Compound & Space group & System & Theory & Maximum PM-phase persistent d-shell moment [μB] & Highest instantaneous on-site magnetic moment of the d electrons [μB] \\
\hline
Fe5Al6 & Immm & -1% biaxial strain in the (010) plane & PBEsol+DMFT & 1.652 & 2.146 \\